{"formula": "an N vacancy with added 2 F near the interface of Si2N2O on Si(001)", "case": "0.2 Å into the Si from interface 1", "xc": "DFT-r2SCAN", "remark": "one site in one model; includes a wider rearrangement of the stack; not checked against measurements", "E_b relative to 2 free F atoms (positive if bound), at fixed charge q = 0 [eV]": 10.38}
{"formula": "V_O with 2 added F near the a-La2O3/a-SiO2 interface", "case": "at a depth of 0.5 Å in amorphous La2O3 from interface 1", "xc": "HISS", "remark": "one site in one model; not checked against measurements", "E_b relative to 2 free F atoms (positive if bound), at fixed charge q = 0 [eV]": 12.00, "total energy gain from adding 2 free F atoms, with the Fermi level in the middle of the gap of amorphous La2O3 [eV]": 12.00, "E_bind(2 F) referenced to free atoms, positive for binding, at E_F = E_C of a-La2O3 [eV]": 14.33}
{"formula": "V_O with 2 added F near the a-Al2O3/a-SiO2 interface", "case": "at a depth of 1.7 Å in amorphous SiO2 from interface 1", "xc": "DFT-HSE06", "remark": "one site in one model; includes a wider rearrangement of the stack; its depth differs with its charge; not checked against measurements", "E_b relative to 2 free F atoms (positive if bound), at fixed charge q = +2 [eV]": 6.61, "binding energy against dissociation into 2 free F atoms (positive = bound), at E_F = E_V of amorphous Al2O3 [eV]": 6.61}
{"formula": "defect complex V_O + 2 F near the heterointerface of a monoclinic HfO2(001) film on amorphous SiO2", "case": "0.5 Å from interface 2, on the monoclinic HfO2 side", "xc": "DFT-HSE06", "remark": "one site in one model; includes a wider rearrangement of the stack; not checked against measurements", "E_b relative to 2 free F atoms (positive if bound), at fixed charge q = 0 [eV]": 12.45, "binding energy (positive if bound) relative to 2 free F atoms (Fermi level at the VBM of monoclinic HfO2) [eV]": 5.92, "binding energy (positive if bound) relative to 2 free F atoms (Fermi level at mid-gap of monoclinic HfO2) [eV]": 11.60, "binding energy (positive if bound) relative to 2 free F atoms (Fermi level at the CBM of monoclinic HfO2) [eV]": 11.96}